DFT results

tetragonal CsO<sub>2</sub>, +2.4% biaxial strain parallel to (001), zero out-of-plane strain by optB88-vdW → softest optical mode frequency at q = 0 (negative if unstable) 119.4 1/cm
MgPbZnSe<sub>3</sub> (space group P6<sub>3</sub>mc, no. 186), 6 GPa by DFT-LDA → calculated bandgap energy 0.77 eV
Mg<sub>2</sub>NiAg (space group Fm-3m, no. 225) by HSE12s → elastic stiffness coefficient c<sub>44</sub> 48.94 GPa, polycrystalline Poisson's ratio ν (Hill average) 0.328, speed of sound (longitudinal, polycrystalline) 4.540 km/s, polycrystalline transverse sound velocity 2.296 km/s, Debye temperature Θ<sub>D</sub> from the average sound velocity 303.4 K
Mg<sub>5</sub>Zr<sub>4</sub> (space group I4/mmm, no. 139) by r²SCAN → electronic DOS in a window of about ±0.2 eV centered on the Fermi energy 0.608 states/eV per atom
Ba2CaTaO6 (space group C2/m), +0.5% biaxial strain in the (001) plane by r²SCAN → longest Ta–neighbour distance in the first coordination sphere 1.991 Å, perpendicular strain ε<sub>⊥</sub> along the (001) normal -0.462 %
Y<sub>2</sub>SiSe (space group R-3m, no. 166) by MACE-MPA-0 (machine-learned potential) → shear modulus (VRH average) 40.42 GPa, polycrystalline Young's modulus (Hill) 99.82 GPa, elastic stiffness coefficient c<sub>11</sub> 106.9 GPa, elastic stiffness coefficient c<sub>12</sub> 32.28 GPa, elastic stiffness coefficient c<sub>13</sub> 43.36 GPa, elastic stiffness coefficient c<sub>33</sub> 114.4 GPa
Ti<sub>2</sub>CuAl<sub>2</sub> (space group R3m, no. 160), under uniaxial strain of -1% in the [0001] direction by PET-OMAD-S (machine-learned potential) → elastic strain energy 0.866 meV atom⁻¹, longitudinal stress in uniaxial tension (+) or compression (−) -1.805 GPa
rhombohedral CoLa2PbSrTe2O12 (space group #146), on the lattice of BaSrLa2CoTe2O12 by r²SCAN+rVV10 (remark: doubtful) → harmonic average of the effective mass of holes over crystal directions 7.735 m_0